Computed values

Compound; Case; Theory; Remark; Stable charge across the gap of amorphous InGa3Zn2O8 [e]
substitutional Ti on an Ga site near the amorphous Al2O3/amorphous InGa3Zn2O8 interface; 2.2 Å into the amorphous InGa3Zn2O8 from interface 1; TASK; "one site in one model; shallow levels aren't counted"; 1
Al on Ga's site with added H near the interface of amorphous HfO2 on amorphous InGa3Zn2O8; 1.1 Å into the amorphous InGa3Zn2O8 from interface 1; HSE06; "one site in one model; shallow levels aren't counted"; 1